Crystal	Symmetry	Case	Method	Remark	Result
Al3Zr	I4/mmm	randomly placed interstitial N atoms, D023 structure, 5.8 per 100 lattice sites, atoms at rest, averaged over directions	LDA + Kubo-Greenwood on PBEsol geometries	not checked against measurements; the interstitials may not be on their most stable site	residual resistivity ρ_0 90.0 μΩ·cm; ρ_res/c (c = defect concentration) 16 μΩ cm per % of sites
amorphous InGaZnO_x (In/Ga/Zn molar ratio 2/1/3)	-	O atom (bonded to 2 In and 2 Zn; 3.98 Å from the defect) at an O vacancy (charge +2; the missing O was bonded to 2 In and 2 Zn; nearest metals Zn at 1.8 Å, In at 2.6 Å, Zn at 2.6 Å, In at 2.7 Å and In at 3.4 Å)	LAK on r2SCAN geometries	such values missed their lab check; a learned potential made the glass; includes a lasting rearrangement of the glass	¹⁷O quadrupolar coupling constant C_Q -2.18 MHz
bilayer of H-WSTe (S-W-Te from the bottom) on H-WSTe (Te-W-S from the bottom) sliding from AbA BcB to AbA CaC stacking	-	site order: bottom to top, uppercase = anion	optB86b-vdW	not checked against measurements; sensitive to the choice of valence shells	line energy of a shear domain wall in the Frenkel-Kontorova model 0.984 eV/nm; Frenkel-Kontorova tensile soliton energy 1.527 eV/nm; Frenkel–Kontorova soliton width for a tensile wall 6.19 nm
densified amorphous SiO2 network	-	reaction Si-O + NH3 → Si-NH2 + H-O of one molecule with one Si-O bond, single typical site: bond length 1.61 Å, Si under attack with 4 O neighbors, departing O with 2 Si neighbors and a bond angle of 148°	PBE0-D3(BJ) on r2SCAN+rVV10 geometries	the same calculation in r2SCAN+rVV10 missed its lab check on reaction energies; the glass is a bond-switching model; other bonds change too	E(product) − E(empty glass) − E(free molecule) 1.35 eV
amorphous In-Ga-Zn oxide (In:Ga:Zn = 1:3:2)	-	O atom (neighbours Ga at 1.81 Å (which has 4 O), Zn at 1.89 Å (4 O), In at 2.17 Å (5 O)), defect-free, quenched sample 7, 1 eV broadening, energy scale calibrated to ZnO's measured peak	LAK with a full core hole on r2SCAN geometries	not checked against measurements; a learned potential made the glass	O K-edge absorption cross section at the 1st of 2 peaks 1.00 Mb; maximum cross-section σ_max of O K-edge absorption peak 2 of 2 0.41 Mb
H3PO4-induced Si-Cl cleavage in Si(SiH3)3-Cl (halogen-etched Si cluster model, aqueous)	-	explicit solvation by 3 further H2O, 1 mol dm⁻³ etchant, by an associative mechanism	ωB97M-V/C-PCM//B3LYP-D4	this method missed its lab check; the change with temperature is unreliable; rough, as its top isn't a saddle	log10 k (Eyring, per bond, k in s⁻¹, 80 °C, 1 M etchant) 3.4; log10 k (Eyring, per bond, k in s⁻¹, 160 °C, 1 M etchant) 3.1
SiH3Cl* → SiH3* + Cl* step on a NiSi(111) slab with Ni/Si termination and 1.9 Me-amd per nm² already adsorbed	-	1.54 nm² cell, Me-amd: N,N'-dimethylacetamidinate	harmonic transition-state theory on optB88-vdW//rev-vdW-DF2	the same calculation in rev-vdW-DF2 missed its lab check on clean surfaces' barriers; the layer rearranges into a higher form than its reference, and a lower one may exist; the saddle has no imaginary mode on a rigid slab; the search may have missed a lower arrangement of the layer; a lower path, on which other bonds change too, may exist; the barrier may be too low, as DFT didn't follow the whole path; getting through the layer probably has a higher barrier	log10 of the reverse reaction rate per site in s⁻¹ at unit coverages and 300 °C -0.2
reaction Si2H6* → 2 SiH3* on Si-terminated tetragonal MoSi2(112) precovered with 2.4 (CH3)3CN per nm²	-	supercell area of 1.65 nm²	optB88-vdW//rev-vdW-DF2	not checked against measurements	surface reaction energy ΔE, each adsorbate in its own cell -0.65 eV
an extra Ir atom in amorphous GeSe	-	charge +1, Fermi level at mid-gap, mean over cells' lowest sites	DFT (r2SCAN)	not checked against measurements; a learned potential made the glass	E_sol vs. bulk Ir -0.70 eV; insertion energy relative to an isolated Ir atom -7.80 eV
4H-SiC	P63mc	Mg on Si's site next to Ti on Si's site, 4H polytype, charge 0, spin 1, on the quasi-cubic site of Si and the quasi-cubic site of Si, about C1 symmetry, nucleus: Si with 4 C at 1.85 to 1.88 Å, 1.85 Å from the atom with the most spin	r2SCAN on HSE06 geometries	the ground state is unsure; the isotropic part lacks core polarization	²⁹Si isotropic hyperfine coupling constant 13.6 MHz; anisotropic ²⁹Si hyperfine constant b (A∥ = a + 2b) 0.43 MHz
amorphous In-Ga-Zn oxide (In:Ga:Zn = 3:2:1)	-	O atom (of a hydroxyl; neighbours In at 2.09 Å (which has 5 O), In at 2.19 Å (6 O); H at 0.985 Å; 0.98 Å from the defect) at interstitial H (charge +1; as a hydroxyl; nearest metals In at 2.5 Å, In at 2.7 Å, In at 2.7 Å, In at 2.9 Å and Ga at 2.9 Å), 1 eV broadening, energy scale calibrated to ZnO's measured peak	LAK with a full core hole on r2SCAN geometries	such values missed their lab check; a learned potential made the glass	leading-edge position of the O K-edge XAS at σ_abs = 0.25 Mb 533.51 eV; absorption-weighted mean photon energy ⟨E⟩ at the O K edge from 528 to 548 eV 539.26 eV; location of the 1st of 3 maxima in the O K-edge absorption cross-section 537.0 eV; hν at the 2nd of 3 O K-edge absorption maxima 539.0 eV; E_peak (O K-edge absorption, peak 3 of 3) 545.7 eV
low-density a-InGaZnO4 (ρ = 5.53 g/cm³)	-	mean spectrum of 8 random O atoms, non-defective cell, melt-quench realization 8, spectrum broadened by 1 eV, photon energies calibrated using the experimental ZnO peak	LAK with a full core hole on r2SCAN geometries	such values missed their lab check; a learned potential made the glass	leading-edge position of the O K-edge XAS at σ_abs = 0.25 Mb 532.12 eV; absorption-weighted mean photon energy ⟨E⟩ at the O K edge from 528 to 548 eV 538.55 eV; oxygen K-shell absorption peak energy E_p (only peak) 534.5 eV
clean copper (111) surface	-	reaction Ti(NMe2)3* → Ti(NMe2)2* + NMe2* (further dissociation; following Ti(NMe2)4 → Ti(NMe2)3* + NMe2*; the grafted Ti is bonded to three Cu of the surface), 0.88 nm² supercell	rev-vdW-DF2//r2SCAN+rVV10	not checked against measurements	reaction energy 1.54 eV
α-aluminum(III) oxide	R-3c	As_{O}, overall spin moment 0 μB when the defect charge is +3, 1 μB when it is +2, metastable arrangement when it is +2	HISS	it has rearranged away from the named sites; one charge is never the lowest (negative U)	configuration coordinate displacement ΔQ for the +3/+2 transition 3.52 amu^½ Å; largest single-atom relaxation between charge states +3 and +2 0.33 Å
the reactant complex of the gas-phase ligand exchange WO2Cl2 + Al(N(CH3)2)3 → WO2(N(CH3)2)Cl + Al(N(CH3)2)2Cl	-	singlet	ωB97X-D3(BJ)	-	entropy change from the isolated reactants at 298 K and 1 bar -198.2 J/(mol K); O–Al distance for the extra bond between the two reactants 1.84 Å; Mayer bond order of the additional O–Al bond between the two reactants 0.69; Hirshfeld partial charge summed over the first reactant's atoms -0.10 e
RuTi	Pm-3m	Sn on Ru's site, rich limits set by the pure elements or spontaneous vacancies, ignoring other compounds	optB86b-vdW on r2SCAN geometries	not checked against measurements	heat of solution of bulk tin at the Ru-rich limit 1.98 eV; heat of solution of bulk tin at the Ti-rich limit 0.45 eV